Relaxed structures from a DFT study of these cases:
- an O vacancy with 2 N in place of 2 O beside it near the interface of Al2O3 on Al0.25Ga0.75N(0001)
- an O vacancy near the interface of Al2O3 on Al0.25Ga0.75N(0001)

They can include metastable forms and reference structures, such as a clean host or a free molecule. Learned potentials proposed many of the starting structures, and made any amorphous part.

A periodic cell (Al71Ga56H4N77O76, charge -1, net moment 1 μB), relaxed in r2SCAN:
284
Lattice="11.4785 0 0 -0.4415 11.47 0 -0.3357 -0.4538 23.5157" pbc="T T T"
N 3.494 0.887 0.022
N 5.578 3.18 0.046
N 8.724 2.401 0.148
N 2.527 4.004 0.124
N 10.949 4.8 0.109
N 7.843 5.497 0.066
N 0.805 10.092 0.063
N 0.357 1.684 0.193
N 4.711 6.294 0.195
N 6.922 8.597 0.185
N 6.537 0.167 0.317
N 1.736 7.085 0.275
N 10.041 7.847 0.325
N 3.952 9.333 0.257
N 9.114 10.925 0.321
Al 5.175 1.46 0.729
Ga 2.183 2.181 0.719
Ga 10.475 3.009 0.742
Ga 7.348 3.721 0.683
Ga 4.322 4.469 0.761
Ga 1.218 5.258 0.801
Ga 9.57 6.003 0.805
Ga 6.538 6.767 0.774
Al 3.488 7.576 0.84
Ga 0.354 8.355 0.848
Ga 2.567 10.625 0.76
Ga 10.955 11.339 0.801
Al 8.285 0.721 0.876
Ga 8.667 9.096 0.894
Al 5.668 9.838 0.861
N 5.168 1.389 2.674
N 2.148 2.166 2.696
N 10.511 2.967 2.697
N 7.394 3.723 2.684
N 4.311 4.49 2.723
N 6.517 6.798 2.731
N 3.394 7.559 2.728
N 5.657 9.891 2.747
N 2.548 10.665 2.723
N 10.943 11.368 2.746
N 8.236 0.679 2.756
N 1.234 5.304 2.753
N 9.607 6.013 2.761
N 0.389 8.305 2.79
N 8.72 9.09 2.811
Al 6.499 0.179 3.342
Al 3.438 0.929 3.334
Ga 0.36 1.695 3.349
Ga 8.73 2.472 3.349
Ga 5.633 3.191 3.316
Ga 2.543 3.974 3.336
Ga 4.747 6.283 3.348
Ga 3.867 9.362 3.35
Ga 10.945 4.743 3.373
Ga 7.825 5.5 3.353
Al 1.679 7.044 3.37
Ga 10.063 7.807 3.38
Ga 6.948 8.578 3.405
Ga 0.803 10.113 3.395
Ga 9.158 10.887 3.395
N 6.517 0.167 5.242
N 3.397 0.889 5.249
N 0.305 1.714 5.307
N 8.778 2.467 5.306
N 5.637 3.205 5.273
N 2.537 3.97 5.286
N 10.923 4.697 5.33
N 7.801 5.537 5.305
N 4.79 6.311 5.304
N 1.661 7.032 5.266
N 10.026 7.837 5.33
N 3.839 9.382 5.302
N 0.82 10.12 5.34
N 9.163 10.827 5.348
N 6.984 8.556 5.353
Ga 8.279 0.672 5.931
Ga 5.17 1.418 5.898
Ga 2.091 2.185 5.939
Al 10.497 2.95 5.944
Ga 7.409 3.723 5.912
Ga 4.312 4.502 5.883
Ga 1.218 5.251 5.942
Ga 9.6 6.019 5.907
Al 6.524 6.803 5.908
Ga 3.425 7.575 5.918
Ga 0.341 8.318 5.936
Al 8.723 9.075 5.947
Ga 5.633 9.857 5.931
Al 2.545 10.625 5.924
Ga 11.38 -0.091 5.962
N 5.152 1.426 7.844
N 4.26 4.49 7.82
N 9.612 6 7.836
N 6.527 6.806 7.791
N 8.733 9.078 7.847
N 2.56 10.597 7.821
N -0.071 -0.064 7.916
N 8.278 0.693 7.886
N 2.049 2.219 7.913
N 10.489 2.892 7.85
N 7.429 3.682 7.86
N 1.251 5.223 7.908
N 3.433 7.617 7.868
N 0.342 8.301 7.881
N 5.587 9.859 7.882
Ga 5.611 3.221 8.418
Ga 4.763 6.291 8.422
Ga 6.498 0.183 8.521
Ga 3.386 0.913 8.508
Al 0.321 1.677 8.536
Al 8.742 2.433 8.47
Al 2.562 3.964 8.471
Ga 10.904 4.718 8.489
Ga 7.835 5.518 8.451
Ga 1.68 7.045 8.511
Ga 10.052 7.767 8.511
Ga 6.947 8.592 8.501
Al 3.851 9.372 8.477
Ga 0.797 10.081 8.533
Ga 9.181 10.869 8.517
N 5.565 3.252 10.346
N 4.773 6.268 10.333
N 8.766 2.451 10.358
N 2.636 3.972 10.377
N 10.889 4.692 10.431
N 7.813 5.512 10.367
N 10.059 7.718 10.444
N 3.844 9.413 10.368
N 6.448 0.203 10.474
N 3.349 0.881 10.473
N 0.292 1.667 10.482
N 1.708 7.028 10.487
N 6.915 8.679 10.472
N 0.834 10.03 10.488
N 9.199 10.862 10.456
Ga 7.362 3.706 10.85
Ga 1.225 5.199 10.889
Ga 5.104 1.505 11.034
Al 10.467 2.939 11.011
Al 4.362 4.555 10.965
Ga 3.519 7.595 10.97
Ga 8.76 9.076 11.015
Al 5.565 9.922 11.038
Ga 8.271 0.672 11.138
Ga 2.069 2.224 11.062
Ga 6.526 6.809 11.104
Ga 0.328 8.239 11.143
Al 2.53 10.591 11.106
Ga -0.075 -0.197 11.176
Ga 9.525 5.966 11.229
H 8.292 0.614 12.666
O 7.247 3.43 12.696
O 4.7 4.764 12.723
O 1.184 5.027 12.724
O 4.689 2.032 12.845
O 10.429 3.158 12.809
O 4.015 7.491 12.77
O 9.181 8.83 12.795
O 5.222 9.971 12.758
O 2.528 10.795 12.888
O 1.841 2.441 12.973
O 0.271 7.89 13.049
O -0.249 10.725 12.97
N 8.922 5.774 13.082
Al 8.822 3.791 13.44
Al 5.651 3.401 13.618
Al 8.328 7.525 13.61
Al 0.524 3.608 13.684
Al 3.983 6.022 13.794
Al 0.824 6.388 13.797
Al 5.219 8.429 13.828
Al 4.069 10.852 13.875
Al 3.274 2.199 13.994
Al 10.61 9.216 13.954
Al 1.115 11.17 14.165
N 6.958 8.412 14.507
O 2.405 6.237 14.637
O 8.669 1.27 14.653
O -0.31 5.319 14.658
O 5.553 0.454 14.821
O 4.062 3.594 14.823
O 3.126 0.668 14.949
O 4.137 9.392 14.917
O 0.429 0.813 15.031
Al 9.383 5.711 15.021
O 5.056 6.709 14.955
O 9.698 7.567 15.017
O 6.571 2.998 15.105
O 9.029 3.94 15.148
O 0.758 9.662 15.12
O 9.486 10.193 15.075
Al 10.109 0.482 15.227
Al 7.09 1.154 15.365
O 0.936 3.338 15.411
O 7.553 5.825 15.707
Al 7.933 9.53 15.655
Al 6.525 7.243 15.945
Al 7.476 4.095 16.229
Al 4.598 0.793 16.369
Al -0.007 4.728 16.37
Al 2.419 6.382 16.413
O 7.203 10.934 16.373
Al 0.567 1.902 16.538
Al 4.382 3.88 16.561
Al 4.035 9.081 16.615
O 10.357 1.244 16.804
O 2.529 8.128 16.764
Al 1.005 9.14 16.775
O 9.826 5.737 16.88
O 0.825 6.127 16.923
Al 9.634 7.539 16.939
O 7.996 8.233 16.918
O 6.221 1.38 17.029
O 3.847 2.28 17.114
O 5.317 7.967 17.206
O 5.928 4.395 17.285
O 3.307 5.132 17.294
O 10.84 8.794 17.326
O 3.979 10.718 17.333
O -0.183 3.4 17.552
O 8.513 3.71 17.705
Al 7.198 0.255 17.871
Al 9.621 2.369 17.93
O 1.55 1.329 17.989
O 1.59 9.83 18.37
O 8.504 1.084 18.626
Al 9.083 5.253 18.565
Al 3.258 2.241 18.782
O 9.723 7.164 18.901
Al 5.087 7.591 18.921
Al 10.293 9.222 18.994
Al 1.538 -0.071 19.11
Al 5.885 4.548 19.076
O 5.926 10.728 19.093
O 2.105 3.603 19.204
Al 2.929 5.233 19.231
Al 4.117 10.605 19.235
O -0.613 10.937 19.199
Al 0.277 3.37 19.335
O 4.651 5.938 19.331
O 3.769 8.756 19.26
O 8.705 10.027 19.253
O 1.701 6.581 19.382
O 3.41 0.549 19.498
O 10.556 2.072 19.485
O 4.772 3.195 19.549
O 10.654 4.861 19.504
Al 1.969 8.384 19.523
Al 9.853 0.396 19.558
O 7.53 5.137 19.591
Al -0.169 6.596 19.697
Al 7.118 9.611 19.714
O 6.506 8.016 19.802
O 0.142 8.451 19.969
O 1.592 -0.335 21.033
O 6.709 2.002 21.227
O 0.546 3.527 21.221
O 3.036 5.044 21.177
O 4.003 10.547 21.206
O 9.295 0.537 21.291
O 2.068 8.603 21.348
Al 5.215 2.854 21.411
O 5.79 4.679 21.423
O 3.401 2.212 21.459
O 8.934 3.771 21.473
Al 7.588 5.05 21.509
O 10.828 6.299 21.465
O 7.227 9.682 21.495
Al 3.189 0.389 21.552
O 8.019 6.847 21.612
O 4.829 7.569 21.604
O 10.025 9.2 21.628
Al 0.483 9.521 21.625
Al 10.593 4.473 21.701
Al 6.626 7.998 21.748
Al 8.332 2.041 21.763
Al 2.237 3.562 21.755
Al 4.465 5.821 21.834
Al 3.685 8.935 21.907
Al 9.63 7.465 22.012
Al 8.745 10.399 22.013
H 0.016 1.206 22.687
H 6.227 -0.306 22.806
H 1.364 6.651 22.769

A periodic cell (Al71Ga56H4N77O76, charge -1, net moment 1 μB), relaxed in r2SCAN:
284
Lattice="11.4785 0 0 -0.4415 11.47 0 -0.3357 -0.4538 23.5157" pbc="T T T"
N 3.478 0.884 0.017
N 5.566 3.176 0.044
N 2.518 4.004 0.119
N 10.937 4.797 0.113
N 7.83 5.493 0.068
N 0.792 10.089 0.06
N 0.345 1.682 0.195
N 8.712 2.396 0.152
N 4.698 6.29 0.203
N 6.908 8.593 0.19
N 6.524 0.163 0.317
N 1.724 7.082 0.28
N 10.026 7.845 0.335
N 3.937 9.329 0.257
N 9.1 10.922 0.328
Al 5.161 1.456 0.727
Ga 2.171 2.182 0.719
Ga 10.465 3.007 0.746
Ga 7.337 3.718 0.686
Ga 4.309 4.464 0.766
Ga 1.208 5.254 0.803
Ga 9.557 5.999 0.811
Ga 6.526 6.761 0.78
Al 3.475 7.573 0.847
Ga 2.553 10.622 0.76
Ga 10.945 11.336 0.803
Al 8.271 0.718 0.881
Ga 0.342 8.352 0.853
Ga 8.653 9.093 0.902
Al 5.652 9.835 0.863
N 5.157 1.387 2.673
N 2.14 2.166 2.697
N 10.503 2.966 2.699
N 7.383 3.722 2.686
N 4.301 4.488 2.726
N 6.507 6.795 2.736
N 3.384 7.557 2.734
N 5.646 9.889 2.749
N 2.538 10.664 2.724
N 10.934 11.366 2.748
N 8.225 0.678 2.76
N 1.226 5.301 2.757
N 9.597 6.01 2.766
N 0.38 8.302 2.795
N 8.709 9.087 2.817
Al 6.488 0.178 3.345
Al 3.428 0.928 3.337
Ga 8.722 2.471 3.35
Ga 5.623 3.19 3.318
Ga 2.534 3.973 3.345
Ga 0.352 1.694 3.351
Ga 10.938 4.742 3.38
Ga 7.816 5.498 3.359
Ga 4.738 6.279 3.356
Al 1.67 7.041 3.378
Ga 10.054 7.804 3.386
Ga 6.937 8.575 3.409
Ga 3.856 9.36 3.355
Ga 0.795 10.11 3.399
Ga 9.149 10.886 3.396
N 6.507 0.168 5.245
N 3.39 0.888 5.252
N 0.3 1.715 5.308
N 8.774 2.469 5.303
N 5.629 3.207 5.273
N 2.532 3.971 5.298
N 10.919 4.698 5.336
N 7.795 5.538 5.31
N 4.783 6.308 5.311
N 1.656 7.029 5.275
N 10.021 7.835 5.336
N 3.83 9.379 5.307
N 0.815 10.118 5.344
N 9.159 10.827 5.348
N 6.976 8.555 5.356
Ga 8.275 0.675 5.924
Ga 5.162 1.424 5.901
Ga 2.085 2.186 5.946
Al 10.492 2.951 5.947
Ga 7.402 3.722 5.913
Ga 4.309 4.501 5.898
Ga 9.594 6.017 5.918
Al 6.517 6.802 5.917
Ga 3.42 7.571 5.929
Ga 0.337 8.316 5.944
Al 8.716 9.075 5.946
Ga 5.625 9.855 5.933
Al 2.54 10.624 5.93
Ga 11.377 -0.089 5.96
Ga 1.211 5.25 5.959
N 5.146 1.437 7.846
N 4.264 4.489 7.837
N 9.606 5.999 7.847
N 6.521 6.807 7.799
N 8.727 9.08 7.843
N 2.557 10.596 7.829
N -0.069 -0.06 7.912
N 8.278 0.698 7.876
N 2.046 2.222 7.92
N 10.486 2.894 7.851
N 7.427 3.679 7.854
N 1.246 5.223 7.931
N 3.432 7.613 7.88
N 0.344 8.3 7.889
N 5.58 9.859 7.885
Ga 5.623 3.226 8.445
Ga 4.765 6.29 8.447
Ga 6.496 0.19 8.493
Ga 3.383 0.915 8.51
Al 0.316 1.682 8.543
Al 8.739 2.44 8.467
Al 2.565 3.964 8.486
Ga 10.89 4.713 8.513
Ga 7.824 5.509 8.46
Ga 1.682 7.046 8.53
Ga 10.047 7.772 8.512
Ga 6.945 8.59 8.508
Al 3.846 9.368 8.481
Ga 0.791 10.083 8.537
Ga 9.182 10.872 8.499
N 6.454 0.22 10.44
N 8.769 2.449 10.35
N 5.593 3.256 10.379
N 2.647 3.969 10.393
N 7.796 5.498 10.363
N 4.776 6.266 10.362
N 10.055 7.738 10.438
N 3.842 9.41 10.381
N 9.205 10.876 10.433
N 3.353 0.882 10.475
N 0.289 1.673 10.488
N 10.871 4.684 10.461
N 1.72 7.028 10.518
N 6.913 8.693 10.477
N 0.827 10.034 10.495
Ga 7.403 3.71 10.933
Ga 1.219 5.19 10.889
Ga 5.11 1.507 11.025
Al 10.447 2.93 11.046
Al 4.379 4.55 10.986
Ga 3.543 7.593 10.998
Ga 8.763 9.094 10.999
Al 5.567 9.954 10.997
Ga 8.274 0.672 11.069
Ga 2.065 2.223 11.067
Ga 0.32 8.239 11.144
Al 2.521 10.594 11.102
Ga -0.079 -0.189 11.181
Ga 9.493 5.984 11.24
Ga 6.551 6.802 11.161
H 8.294 0.602 12.6
O 7.3 3.261 12.75
O 1.119 4.981 12.708
O 5.216 10.133 12.722
O 4.745 4.737 12.751
O 4.169 7.518 12.813
O 9.13 8.999 12.805
O 4.694 1.968 12.862
O 10.386 2.956 12.873
O 2.495 10.792 12.883
O 1.831 2.425 12.983
N 8.812 6.03 12.981
O 0.245 7.888 13.041
O -0.276 10.752 12.991
Al 5.675 3.342 13.643
Al 8.298 7.667 13.583
Al 0.466 3.586 13.681
Al 5.253 8.645 13.729
Al 8.751 2.856 13.761
Al 4.061 6.034 13.814
Al 0.789 6.365 13.777
Al 4.015 10.959 13.883
Al 3.264 2.19 13.987
Al 10.594 9.201 13.964
Al 1.1 11.148 14.164
O 2.417 6.232 14.524
N 6.877 8.416 14.545
O 8.691 1.272 14.62
O -0.393 5.288 14.574
Al 9.278 5.637 14.75
O 4.125 3.504 14.838
O 5.56 0.456 14.877
O 3.141 0.645 14.932
O 4.138 9.44 14.879
O 9.678 7.6 14.973
O 0.448 0.79 15.084
O 6.674 2.919 15.114
O 9.033 3.892 15.12
O 0.731 9.639 15.111
O 9.45 10.185 15.116
O 4.955 6.415 15.223
Al 10.162 0.433 15.271
O 0.893 3.349 15.401
Al 7.074 1.102 15.463
O 7.559 5.804 15.647
Al 7.902 9.507 15.715
Al 6.454 7.168 15.93
Al 7.494 4.11 16.24
Al -0.087 4.784 16.333
Al 2.474 6.381 16.307
Al 4.58 0.808 16.41
O 7.248 10.993 16.389
Al 0.558 1.947 16.554
Al 4.363 3.916 16.56
Al 4.041 9.098 16.58
O 0.826 6.207 16.712
O 2.563 8.124 16.712
O 10.313 1.314 16.775
Al 9.63 7.499 16.839
Al 0.996 9.062 16.752
O 9.813 5.72 16.874
O 7.991 8.201 16.925
O 6.207 1.369 17.093
O 3.833 2.298 17.129
O 5.33 8.019 17.204
O 5.931 4.378 17.279
O 3.241 5.112 17.291
O 10.824 8.748 17.305
O 3.972 10.717 17.336
O -0.177 3.443 17.559
O 8.505 3.72 17.718
Al 7.199 0.26 17.935
O 1.531 1.327 17.983
Al 9.621 2.399 17.963
O 1.573 9.796 18.341
Al 9.079 5.285 18.567
O 8.512 1.099 18.651
Al 3.26 2.244 18.803
O 9.705 7.156 18.925
Al 5.07 7.593 18.905
Al 10.259 9.181 18.961
Al 1.521 -0.094 19.077
Al 5.877 4.545 19.074
O 5.916 10.707 19.108
O 2.102 3.597 19.226
Al 2.903 5.241 19.206
O 8.682 10.021 19.234
Al 4.099 10.587 19.24
O -0.632 10.912 19.154
Al 0.277 3.383 19.344
O 4.632 5.934 19.292
O 1.651 6.573 19.335
O 3.747 8.743 19.268
O 3.395 0.536 19.486
O 10.577 2.063 19.483
O 10.637 4.86 19.528
Al 1.943 8.375 19.516
Al 9.862 0.386 19.566
O 4.776 3.185 19.554
O 7.516 5.139 19.592
Al -0.2 6.6 19.724
Al 7.109 9.584 19.722
O 6.484 7.998 19.809
O 0.119 8.453 19.971
O 1.572 -0.35 21.012
O 6.7 1.989 21.229
O 0.534 3.53 21.228
O 3.018 5.06 21.168
O 3.98 10.538 21.204
O 9.293 0.529 21.294
O 2.048 8.583 21.344
O 3.387 2.207 21.447
Al 5.208 2.847 21.415
O 5.773 4.679 21.422
Al 3.165 0.381 21.544
O 8.92 3.764 21.475
Al 7.574 5.047 21.509
O 10.817 6.301 21.486
O 7.219 9.669 21.498
O 8.004 6.842 21.619
O 4.812 7.559 21.609
O 10.007 9.197 21.636
Al 0.463 9.512 21.618
Al 2.228 3.567 21.746
Al 10.578 4.472 21.705
Al 8.322 2.035 21.769
Al 4.447 5.816 21.846
Al 6.608 7.987 21.757
Al 3.663 8.923 21.905
Al 9.612 7.464 22.023
Al 8.731 10.393 22.022
H 0.004 1.205 22.689
H 6.215 -0.31 22.807
H 1.353 6.65 22.775

A periodic cell (Al71Ga56H4N77O76, charge -1, net moment 1 μB), relaxed in r2SCAN:
284
Lattice="11.4785 0 0 -0.4415 11.47 0 -0.3357 -0.4538 23.5157" pbc="T T T"
N 3.491 0.886 0.014
N 5.575 3.178 0.04
N 8.722 2.4 0.148
N 2.527 4.004 0.12
N 10.946 4.799 0.106
N 7.84 5.496 0.065
N 0.802 10.09 0.057
N 0.356 1.683 0.191
N 4.709 6.292 0.201
N 6.919 8.595 0.185
N 6.535 0.165 0.314
N 1.735 7.084 0.276
N 10.037 7.846 0.327
N 3.948 9.331 0.255
N 9.111 10.923 0.324
Al 5.173 1.458 0.727
Ga 2.182 2.181 0.718
Ga 10.474 3.009 0.742
Ga 7.347 3.72 0.685
Ga 4.32 4.466 0.765
Ga 1.216 5.256 0.801
Ga 9.568 6.001 0.807
Ga 6.537 6.765 0.779
Al 3.485 7.575 0.845
Ga 0.352 8.354 0.849
Ga 2.564 10.624 0.758
Ga 10.955 11.338 0.8
Al 8.283 0.72 0.878
Ga 8.664 9.095 0.898
Al 5.665 9.837 0.861
N 5.169 1.389 2.67
N 2.151 2.167 2.695
N 10.513 2.968 2.695
N 7.394 3.724 2.683
N 4.312 4.489 2.724
N 6.519 6.798 2.732
N 3.395 7.559 2.731
N 5.657 9.891 2.746
N 2.55 10.666 2.72
N 10.945 11.369 2.744
N 8.236 0.68 2.757
N 1.236 5.303 2.753
N 9.608 6.012 2.761
N 0.391 8.305 2.79
N 8.721 9.09 2.813
Al 6.5 0.18 3.344
Al 3.44 0.93 3.336
Ga 0.362 1.697 3.35
Ga 8.733 2.473 3.349
Ga 5.634 3.191 3.318
Ga 2.545 3.975 3.342
Ga 10.947 4.744 3.376
Ga 7.827 5.5 3.356
Ga 4.749 6.282 3.353
Al 1.68 7.043 3.374
Ga 10.064 7.806 3.383
Ga 6.949 8.578 3.406
Ga 3.868 9.363 3.352
Ga 0.805 10.114 3.395
Ga 9.16 10.889 3.395
N 6.519 0.17 5.243
N 3.404 0.892 5.25
N 0.311 1.718 5.306
N 8.784 2.47 5.303
N 5.641 3.207 5.273
N 2.543 3.973 5.293
N 10.928 4.7 5.331
N 7.806 5.54 5.306
N 4.795 6.31 5.307
N 1.666 7.031 5.269
N 10.032 7.837 5.331
N 3.843 9.383 5.303
N 0.826 10.123 5.338
N 9.17 10.831 5.346
N 6.988 8.558 5.352
Ga 8.284 0.677 5.928
Ga 5.175 1.424 5.905
Ga 2.097 2.188 5.944
Al 10.503 2.954 5.946
Ga 7.414 3.725 5.913
Ga 4.32 4.502 5.894
Ga 9.604 6.019 5.916
Al 6.529 6.805 5.912
Ga 3.43 7.574 5.923
Ga 0.347 8.321 5.936
Al 8.727 9.078 5.943
Ga 5.639 9.858 5.932
Al 2.551 10.628 5.926
Ga 11.389 -0.086 5.959
Ga 1.221 5.251 5.952
N 4.275 4.489 7.831
N 9.617 6.003 7.845
N 6.534 6.81 7.791
N 8.741 9.086 7.84
N 2.57 10.602 7.823
N -0.055 -0.054 7.912
N 8.286 0.7 7.881
N 5.162 1.435 7.852
N 2.059 2.225 7.918
N 10.497 2.897 7.852
N 7.439 3.683 7.854
N 1.253 5.222 7.921
N 3.441 7.617 7.871
N 0.353 8.309 7.878
N 5.596 9.859 7.882
Ga 5.634 3.228 8.443
Ga 4.776 6.294 8.436
Ga 6.506 0.182 8.511
Ga 3.396 0.919 8.512
Al 0.33 1.687 8.543
Al 8.749 2.442 8.468
Al 2.575 3.968 8.481
Ga 10.901 4.717 8.514
Ga 7.834 5.516 8.46
Ga 1.686 7.047 8.511
Ga 10.06 7.777 8.505
Ga 6.96 8.59 8.507
Al 3.859 9.374 8.476
Ga 0.807 10.088 8.536
Ga 9.196 10.878 8.498
N 4.781 6.269 10.344
N 8.78 2.451 10.352
N 5.606 3.259 10.378
N 2.653 3.976 10.389
N 7.803 5.508 10.364
N 10.072 7.745 10.429
N 3.854 9.417 10.365
N 9.225 10.887 10.433
N 6.462 0.2 10.467
N 3.367 0.89 10.479
N 0.306 1.683 10.489
N 10.879 4.691 10.466
N 1.709 7.028 10.484
N 6.941 8.683 10.474
N 0.847 10.042 10.496
Ga 7.416 3.718 10.924
Ga 1.227 5.198 10.886
Ga 5.127 1.508 11.03
Al 10.46 2.936 11.046
Al 4.387 4.557 10.976
Ga 3.524 7.595 10.96
Ga 8.787 9.102 10.991
Al 5.582 9.915 11.027
Ga 8.286 0.672 11.074
Ga 2.082 2.23 11.069
Ga 0.335 8.245 11.135
Al 2.546 10.598 11.108
Ga -0.056 -0.177 11.182
Ga 9.498 6.003 11.237
Ga 6.548 6.807 11.164
H 8.315 0.621 12.605
O 7.326 3.299 12.748
O 4.736 4.748 12.746
O 1.161 5.002 12.717
O 5.237 9.978 12.747
O 3.984 7.508 12.763
O 9.21 9.039 12.788
O 4.727 2.007 12.859
O 10.409 2.976 12.874
O 2.549 10.817 12.892
O 1.861 2.438 12.995
N 8.813 6.091 12.974
O 0.29 7.912 13.043
O -0.217 10.793 12.994
Al 5.699 3.372 13.632
Al 8.357 7.741 13.592
Al 0.495 3.595 13.681
Al 8.77 2.872 13.758
Al 3.997 6.042 13.773
Al 0.806 6.383 13.78
Al 5.228 8.431 13.812
Al 4.092 10.846 13.863
Al 3.31 2.193 13.984
Al 10.656 9.249 13.956
Al 1.592 -0.274 14.179
N 6.958 8.504 14.534
O 8.709 1.292 14.617
O -0.386 5.327 14.577
O 2.406 6.204 14.613
Al 9.273 5.672 14.737
O 5.571 0.424 14.847
O 4.144 3.542 14.846
O 5.073 6.758 14.914
O 4.128 9.39 14.9
O 3.147 0.678 14.964
O 9.712 7.619 14.985
O 0.466 0.818 15.094
O 6.687 2.92 15.102
O 9.043 3.922 15.111
O 0.771 9.68 15.119
O 9.504 10.212 15.113
Al 10.182 0.459 15.269
Al 7.076 1.1 15.444
O 0.869 3.369 15.411
O 7.529 5.813 15.635
Al 7.95 9.555 15.704
Al 6.544 7.26 15.913
Al 7.496 4.121 16.229
Al -0.14 4.766 16.328
Al 4.56 0.778 16.378
Al 2.374 6.363 16.387
O 7.288 11.029 16.391
Al 0.557 1.956 16.567
Al 4.351 3.873 16.585
Al 4.027 9.058 16.593
O 2.523 8.107 16.75
O 10.317 1.305 16.791
O 0.758 6.155 16.832
Al 9.653 7.513 16.849
Al 1.002 9.124 16.768
O 9.768 5.725 16.863
O 8.01 8.229 16.919
O 6.184 1.358 17.066
O 3.819 2.272 17.133
O 5.327 7.967 17.19
O 5.919 4.381 17.262
O 3.27 5.129 17.281
O 10.837 8.776 17.309
O 3.969 10.693 17.325
O -0.203 3.435 17.562
O 8.495 3.716 17.71
Al 7.194 0.279 17.927
O 1.522 1.344 18.011
Al 9.616 2.399 17.969
O 1.588 9.824 18.359
Al 9.075 5.286 18.559
O 8.501 1.111 18.663
Al 3.256 2.239 18.81
O 9.72 7.168 18.909
Al 5.085 7.583 18.903
Al 10.266 9.189 18.971
Al 1.521 -0.079 19.102
Al 5.884 4.545 19.063
O 5.917 10.711 19.093
O 2.106 3.609 19.21
Al 2.92 5.239 19.228
O 3.761 8.738 19.25
O 8.687 10.03 19.231
Al 4.1 10.585 19.226
O -0.628 10.919 19.174
Al 0.277 3.383 19.339
O 4.645 5.929 19.301
O 1.679 6.576 19.35
O 3.403 0.537 19.489
O 10.571 2.068 19.493
O 4.779 3.19 19.545
O 10.637 4.864 19.519
Al 1.958 8.379 19.514
Al 9.858 0.391 19.566
O 7.519 5.144 19.584
Al -0.184 6.599 19.705
Al 7.112 9.596 19.717
O 6.497 8.005 19.8
O 0.135 8.453 19.964
O 1.581 -0.341 21.022
O 6.707 1.993 21.224
O 0.544 3.536 21.221
O 3.032 5.053 21.173
O 3.991 10.535 21.196
O 9.295 0.531 21.295
O 2.062 8.592 21.34
O 3.394 2.21 21.441
Al 5.216 2.851 21.415
O 5.784 4.678 21.423
Al 3.18 0.382 21.545
O 8.926 3.769 21.471
Al 7.582 5.049 21.508
O 10.829 6.304 21.474
O 7.225 9.674 21.493
O 8.015 6.844 21.611
O 4.823 7.561 21.603
O 10.016 9.198 21.625
Al 0.475 9.514 21.616
Al 10.586 4.477 21.698
Al 8.329 2.038 21.765
Al 2.234 3.566 21.752
Al 4.461 5.817 21.846
Al 6.62 7.991 21.751
Al 3.676 8.925 21.905
Al 9.624 7.464 22.015
Al 8.74 10.394 22.018
H 0.015 1.206 22.685
H 6.227 -0.308 22.804
H 1.362 6.651 22.771
